First-principles data

crystal; symmetry; system; functional; remark; result; measured
rhombohedral Se; R-3; at 2 GPa; vdW-DF3-opt2; without LO-TO splitting; ω_max(Γ) 198 1/cm; Se (trigonal selenium, P3121) at ambient pressure: highest zone-centre phonon = 237 cm⁻¹ (single crystal, A1, Raman)
Ta2W2Se6TeS; Cm; -; BEEF-vdW; -; formation energy -0.60 eV atom⁻¹; -
SrAuGe; P-6m2; -; r²SCAN; -; calculated E_gap 0.00 eV; -
BaLiSn; P6_3/mmc; -; DFT-LDA; -; formation energy -0.49 eV atom⁻¹; -
Mo3S4Se2; Cm; -; vdW-DF-cx; -; density of states N(E) averaged over approximately EF ± 0.2 eV 0.415 states/eV per atom; -
RbAu3Se2; P-3m1; -; PET-MAD-S 1.6+D3(BJ) (machine-learned potential); -; formation energy -0.45 eV atom⁻¹; -
SrAlInSnO6; R3; -; DD-PBE0; -; calculated lowest direct band-gap energy E_dir 4.662 eV; -
MgCN2; P6_3/mmc; shear strain of +2.25% between the [1-100] and [11-20] directions; r²SCAN; -; "lowest ω_opt(Γ) (< 0 if imaginary) 34.72 1/cm; Tr(κL)/3 at 300 K 21.75 W/m·K; 300 K lattice thermal conductivity (LTC) transverse to the c axis 22.56 W/m·K; average κL at 300 K (isotopically pure) 22.42 W/m·K"; -
GaAlB2Sb4; Amm2; -; MACE-MPA-0+D3(BJ) (machine-learned potential); -; mean atomic volume 22.9 Å³ per atom; -
Sc2TaNbGe2; P-4m2; -; LDA+SOC; doubtful: it includes the strain energy of another functional's geometry; formation energy -0.66 eV atom⁻¹; -
CoNi3Ga4Ge4; I-42m; -1.2% uniaxial strain along [110]; PET-OMat-S (machine-learned potential); without LO-TO splitting; ω_max(Γ) 260 1/cm; -
Ga7AlS8; P3m1; under uniaxial strain of +1% in the [11-20] direction; PBEsol+D3; -; mean atomic volume 21.1 Å³ per atom; -